Computed values

Zn on Hf's site near the interface of amorphous HfO2 on amorphous InGa3Zn2O8, 1.3 Å into the amorphous HfO2 from interface 2, at a site bonded to 6 O | r²SCAN (remark: one site in one model; a metastable level in HSE06; the same calculation in HSE06 missed its lab check) | (0/-1) charge transition level above the a-InGa3Zn2O8 VBM 0.43 eV